When tetragonal Pd7InSb2P2 (space group I4/mmm, No. 139) is calculated with r2SCAN, the states at the Fermi level per eV per atom of its element (Pd 4d) is 0.17, the states at the Fermi level per eV per atom of its element (In 5s) is 0.11, the states at the Fermi level per eV per atom of its element (In 5p) is 0.19, the states at the Fermi level per eV per atom of its element (Sb 5s) is 0.072, the states at the Fermi level per eV per atom of its element (Sb 5p) is 0.50 and the states at the Fermi level per eV per atom of its element (P 3p) is 0.39. When tetragonal Pd-Pt compound Pd2Pt (space group I4/mmm, No. 139) is calculated with r2SCAN, the reflectance (450 nm) is 68 %, the reflectance (550 nm) is 73 %, the reflectance (633 nm) is 76 % and the reflectance (650 nm) is 77 %. We ran r2SCAN on monoclinic Fe-Rh-Pd compound Fe2RhPd2 (space group C2/m, No. 12) and found that its nearest neighbours (Fe–Fe) is 2.58 Å, its nearest neighbours (Fe–Pd) is 2.60 Å and its nearest neighbours (Fe–Rh) is 2.63 Å. When monoclinic lanthanum europium aluminum oxide (LaEuAl3O7) (space group P21, No. 4) is calculated with r2SCAN, the electron density of states mass is 0.32 m_e, the effective density of conduction states at 300 K is 4.6e+18 per cm³, the distance to the next conduction band of its spin is 0.73 eV, the distance to the conduction bottom of the other spin is 0.15 eV, the hole density of states mass is 40 m_e and the effective density of valence states at 300 K is 6.4e+21 per cm³. We ran r2SCAN+U on La2NiAlO6 (space group C2/m) and found that its other spins edge below the valence band top is 0.43 eV and its other spins edge above the conduction band bottom is 1.71 eV. We ran r2SCAN+rVV10 on monoclinic C4H12Cl4S2Sn (space group P21/c, No. 14) and found that its energy of formation is -0.44 eV per atom. When monoclinic titanium tantalum telluride (TiTaTe4) (space group C2/m, No. 12) is calculated with r2SCAN+rVV10, the states at the Fermi level is 0.53 per eV per atom. We ran r2SCAN on rhombohedral Ba-Ir-Cu-Ga compound Ba2IrCuGa6 (space group R-3m, No. 166) and found that its states at the Fermi level per eV per atom of its element (Ba 5d) is 0.33, its states at the Fermi level per eV per atom of its element (Ir 5d) is 0.63, its states at the Fermi level per eV per atom of its element (Cu 3d) is 0.11, its states at the Fermi level per eV per atom of its element (Ga 4s) is 0.060 and its states at the Fermi level per eV per atom of its element (Ga 4p) is 0.36. When monoclinic La4Sb2AsSe (space group P2/m, No. 10) is calculated with r2SCAN+rVV10 (remark: metallic, and in good metals electrons carry most of the heat), the bulk over shear modulus is 1.73, the longitudinal sound speed is 4.29 km/s, the transverse sound speed is 2.45 km/s, the mean sound speed is 2.72 km/s, the Debye temperature is 256 K and the minimum lattice thermal conductivity is 0.51 W/(m K). When G-phase Sc6Ni16Si7 is calculated with r2SCAN, the states at the Fermi level is 0.66 per eV per atom. We ran r2SCAN+rVV10 on trigonal Ac2GeBr2 (space group P-3m1, No. 164) and found that its energy of formation is -1.71 eV per atom. When tetragonal Mg-Ti-Cu compound MgTiCu2 (space group P4/mmm, No. 123) is calculated with r2SCAN, the nearest neighbours (Ti–Cu) is 2.61 Å and the nearest neighbours (Mg–Cu) is 2.76 Å. We ran r2SCAN on tetragonal Ti-Nb-Sn compound Ti4Nb4Sn3 (space group I4/mmm, No. 139) and found that its net moment is 0.00 μB per atom. When Li3Tc2O6 (space group C2/m) is calculated with r2SCAN, the nearest neighbours (Tc–O) is 1.95 Å and the nearest neighbours (Li–O) is 2.05 Å. When triclinic rubidium mercury actinium fluoride (Rb2HgAcF8) (space group P-1, No. 2) is calculated with r2SCAN, the electron mass (at 7° from c) is 14 m_e and the electron mass (at 7° from a) is 26 m_e. When trigonal Sc-Mg-Al compound Sc6Mg2Al (space group P-3m1, No. 164) is calculated with r2SCAN, the theoretical band gap is 0.00 eV.